| formula | symmetry | system | theory | remark | result |
|---|---|---|---|---|---|
| Rh(C5H5) fragments adsorbed on Rh(100) | - | 1.82 nm² cell | rev-vdW-DF2 | - | work function at an adsorbate density of 0.6 nm⁻² 4.83 eV; Bader net charge per adsorbed species (mean) at 0.6/nm² -0.16 e; work function at an adsorbate density of 1.1 nm⁻² 4.45 eV; Bader net charge per adsorbed species (mean) at 1.1/nm² 0.19 e; work function at an adsorbate density of 1.7 nm⁻² 4.10 eV; Bader net charge per adsorbed species (mean) at 1.7/nm² -0.08 e |
| TaN (tantalum nitride) | P-62m | Al dissolved, rich limits set by the pure elements or spontaneous vacancies, ignoring other compounds | PBEsol on r2SCAN geometries | not checked against measurements; may not be converged with the cell's size; this route is in doubt | activation energy for interstitial diffusion at equilibrium under Ta-rich conditions, referenced to the most stable site 8.37 eV; activation energy for interstitial diffusion at equilibrium under N-rich conditions, referenced to the most stable site 11.06 eV |
| formation of [Pb(C₆H₅O₇)(H₂O)₂]⁻ from [Pb(C₆H₆O₇)(H₂O)₅] in aqueous solution with release of 3 H₂O and one H⁺ | - | ligand, in any protonation state: citrate | ωB97M-V/SMD//B3LYP-D4 with no outer waters and a literature proton hydration energy | this method missed its lab check; the method's mean absolute error on like measurements is 4.1 log units | negative base-10 logarithm of the acid dissociation constant at 25 °C -2.0; standard molar Gibbs energy of reaction at 25 °C -11.3 kJ mol⁻¹ |
| reaction 1/2 [Cu(Me-amd)]2(g) + [Al(CH3)2Cl]2(g) → Cu(s) + Al(Me-amd)Cl2(g) + Al(CH3)3(g) + CH3(g) | - | Me-amd: N,N'-dimethylacetamidinate | RPBE//rev-vdW-DF2 | this method missed its lab check, putting depositions too far uphill | ZPE-uncorrected reaction energy (electronic energies only) 0.90 eV; thermodynamic driving force as ΔG of reaction at 200 °C, each gas at 1 bar -0.51 eV; thermodynamic driving force as ΔG of reaction at 300 °C, each gas at 1 bar -0.78 eV; thermodynamic driving force as ΔG of reaction at 400 °C, each gas at 1 bar -1.04 eV |
| α-cristobalite SiO2(101) with 4.9 single silanols per nm² | - | band of the Si-O stretch of OH bonded to Si (mixed with the bend of OH bonded to Si; the lower in wavenumber of 2 such; 2 modes per cell) at the reacting site after the step O-SiH2I* + H2O → O-SiH2(OH)* + HI (earlier: SiH2I2 binds at O-H and loses I as HI), 1.6 nm² cell | rev-vdW-DF2 | the product may have lower forms | bond length averaged over the stretching bonds 1.655 Å |
| interstitial O in amorphous InGaZnO4 of low density (4.75 g/cm³) | - | charge -2, as an oxide ion, with O bonded to Ga at 1.86 Å, In at 2.12 Å, In at 2.12 Å | DFT-r2SCAN | a learned potential made the glass | highest harmonic wavenumber of the defect with the host atoms frozen 632 cm^-1; Bader charge of that O -1.31 e |
| Ru on the Si site at the (114)[1-10] symmetric tilt grain boundary in C11b WSi₂ | - | most stable site, one solute atom per 0.82 nm² | DFT-r2SCAN | - | shortest Ru-Si distance from the solute 2.25 Å; shortest Ru-W distance from the solute 2.68 Å; Bader charge of the Ru solute -1.32 e; ruthenium solute atomic volume from Voronoi analysis 13.2 Å³ |
| amorphous In-Ga-Zn-O (In:Ga:Zn = 3:2:1) | - | Ga atom (with a share of the trapped electrons; neighbours O at 1.88, 1.90 and 1.91 Å; nearest metal In at 2.68 Å; 1.76 Å from the defect) at an O vacancy (charge 0; the missing O was bonded to 1 In, 2 Ga and 1 Zn; nearest metals Ga at 1.8 Å, In at 1.8 Å, Zn at 2.5 Å, Ga at 2.5 Å and Ga at 3.5 Å) | DFT-r2SCAN | not checked against measurements; a learned potential made the glass; with the core hole its sign may differ | initial-state chemical shift of the Ga 1s binding energy from its mean in the defect-free film 0.33 eV; initial-state ΔBE(Ga 1s) vs. the same atom without the defect 0.17 eV |
| TiSi₂ (titanium disilicide) | Fddd | vanadium substitutional on Si, rich limits set by the pure elements or spontaneous vacancies, ignoring other compounds | PBEsol on r2SCAN geometries | not checked against measurements | dissolution energy of V from bulk V (Ti-rich) 0.49 eV; dissolution energy of V from bulk V (Si-rich) 1.49 eV |
| reaction MoO2(acac)2* → MoO(acac)2* + O* on Mo(111) | - | acac: acetylacetonate | r2SCAN+rVV10//rev-vdW-DF2 | this method puts whole depositions too far uphill | surface reaction energy ΔE, each adsorbate in its own cell -0.94 eV |
| amorphous InZnO_x (In/Zn = 1/1) | - | O atom (bonded to 3 In and 1 Zn; 3.37 Å from the defect) at interstitial H (charge -1; as a hydroxyl; nearest metals In at 2.6 Å, In at 2.7 Å, In at 3.2 Å, In at 3.2 Å and In at 3.4 Å) | DFT-r2SCAN | not checked against measurements; a learned potential made the glass; it may ionize in a larger cell; metals trap two of the electrons, and in HSE06 such forms are almost never as stable as charge +1; without the cell's charged background, about 0.2 eV higher per unit of positive charge; with the core hole its sign may differ | initial-state chemical shift of the O 1s binding energy from its mean in the defect-free film 0.53 eV; initial-state ΔBE(O 1s) vs. the same atom without the defect 0.10 eV |
| H₂ on clean Ni(111) | - | coverage 1.20 per nm², intact | vdW-DF2 | partly dissociated, with a bond stretched by over 18%; at best metastable, as a reacted form is lower in r2SCAN+rVV10 | min. d(H–Ni), adsorbate H to surface Ni 1.76 Å |
| outward oxygen transport at the (10-10)-oriented ruthenium surface | - | the most weakly bound atom of an adsorbed layer of 14.4 O atoms/nm² (10 per cell), with the others left on the surface, from its most stable site up to 2.15 Å deep to that on the surface | r2SCAN+rVV10 on rescaled rev-vdW-DF2 geometries | not checked against measurements | overall activation barrier Ea (not ZPE-corrected) 0.80 eV |
| bixbyite In2O3 | Ia-3 | Ag on In's site, on the In site with 6 O neighbours at a mean 2.19 Å, net spin 0 μB at charge 0 and 1 μB at charge -1 | DD-r2SCAN | the host also self-traps holes; such barriers missed their lab check, and real ones can be far lower | classical barrier for hole capture at charge state -1 (configuration-coordinate diagram) 0.54 eV; hole capture barrier from Marcus theory (initial charge state -1) 0.32 eV |
| monoclinic hafnium(IV) oxide | P2₁/c | Tc incorporated on the Hf sublattice, charge +1, spin 1, about C1 symmetry, nucleus: O with 1 Tc at 2.06 Å and 3 Hf at 2.17 to 2.28 Å, 2.06 Å from the atom with the most spin | DFT-HSE06 | - | ¹⁷O isotropic hyperfine coupling constant -1.44 MHz; electron–nuclear dipolar coupling constant T for ¹⁷O (A∥ = A_iso + 2T) -3.20 MHz; nuclear quadrupole coupling constant of ¹⁷O -4.19 MHz; ηQ 0.24; Voronoi atomic spin population ρ 0.038 electrons; p-orbital spin population in the atom's PAW sphere 0.015 electrons |
| pristine In₀.₅Ga₀.₅As(110) surface | - | etch step *InCl2 + Cl2(g) → *InCl2-Cl + Cl (on 1 As and 1 In), where Cl is shared with In (Cl2 splitting its Cl-Cl bond; once the site has reacted with 2 Cl2), 1.46 nm² cell | HSE06-D3(BJ)//r2SCAN+rVV10 | not checked against measurements; a barrierless path may exist; a lower path may exist; a surface atom is also pulled from its site; the alloy is an ordered stand-in; the reacting atom has left the lattice; the saddle may be that of another motion | energy barrier of the back reaction from an intermediate 1.39 eV |